Calculations on Cs₃Co₃FeO₈ (cesium cobalt iron oxide) (P2) with r²SCAN+U yield a calculated least direct gap of 1.33 eV.
Experimentally, Cs2PbI2Cl2 (I4/mmm) has an optical gap of 3.01 eV (diffuse reflectance). Calculations on Cs2PbI2Cl2 (I4/mmm) with HSEsol yield a calculated least direct gap of 2.97 eV, a calculated band gap with spin-orbit coupling of 2.10 eV, a density of 4.43 g/cm³ and an energy above competing phases of -6 meV/atom.
Calculations on NaLuTe₂ (sodium lutetium telluride) (P6₃/mmc) with HSE yield a calculated least direct gap of 2.67 eV.
With r²SCAN, we obtain for Na₂CoOTe (Ima2) a calculated least direct gap of 0.89 eV.
With HSE, we obtain for KTaCl6 (F-43m) a calculated least direct gap of 3.89 eV.
Calculations on CoFe₂TcO₆ (cobalt iron technetium oxide) (R32) with r²SCAN+U yield a calculated least direct gap of 1.63 eV.
With GGA-PBE, we obtain for Cs₃Tl₃Cr₂Se₆ (cesium thallium chromium selenide) (P6̄2m) a calculated least direct gap of 1.16 eV.
Calculations on NaGaTe₂ (sodium gallium telluride) (I4/mcm) with HSE yield a calculated least direct gap of 1.10 eV.
With HSE, we obtain for Li₆ZnO₄ (lithium zinc oxide) (P4₂/nmc) a calculated least direct gap of 5.50 eV.
Calculations on SrLaCuO₄ (strontium lanthanum copper oxide) (I4mm) with HSE yield a calculated least direct gap of 2.05 eV, a density of 6.44 g/cm³ and an energy above competing phases of 55 meV/atom.
Calculations on CoTcCl₆ (cobalt technetium chloride) (C2/c) with r²SCAN+U yield a calculated least direct gap of 1.83 eV.
With HSE, we obtain for Rb₂SnI₄ (rubidium tin iodide) (Cmce) a calculated least direct gap of 1.52 eV.
With r²SCAN+rVV10, we obtain for Rb₂CrI₂Cl₂ (Cmce) a calculated least direct gap of 0.92 eV.
With HSE, we obtain for CsLiSe (cesium lithium selenide) (P2₁3) a calculated least direct gap of 3.57 eV.
With HSE, we obtain for Nb₄Rh₅As₅ (niobium rhodium arsenide) (I4̄) a calculated least direct gap of 1.74 eV.
With HSE, we obtain for GeNCl (P3m1) a calculated least direct gap of 1.86 eV.
Calculations on cristobalite-type boron orthophosphate (I4̄) with GGA-PBE yield a calculated least direct gap of 7.41 eV.
With r²SCAN+U+rVV10, we obtain for Mn₂Ge₃O₈ (C2/m) a calculated least direct gap of 2.26 eV.
Calculations on Rb₂LiAlF₆ (rubidium lithium aluminum fluoride) (P6₃mc) with HSE yield a calculated least direct gap of 9.94 eV.
With r²SCAN+rVV10, we obtain for TlCuAu4S3 (Ibam) a calculated least direct gap of 0.78 eV.
With r²SCAN, we obtain for LiAlO₂ (lithium aluminium oxide) (C2/m) a calculated least direct gap of 7.37 eV.
With HSE, we obtain for monoclinic nitrogen(IV) oxide a calculated least direct gap of 4.34 eV.
Calculations on Ba₂Sr₂Zr₅O₁₄ (barium strontium zirconium oxide) (Cmmm) with r²SCAN yield a calculated least direct gap of 3.87 eV.
In experiments on LuBr3 (rhombohedral, R-3), the density is 5.17 g/cm³. Calculations on LuBr₃ (lutetium tribromide) (P6₃/mmc) with HSE06+D3 yield a calculated least direct gap of 3.73 eV, a density of 4.88 g/cm³ and an energy above competing phases of 112 meV/atom.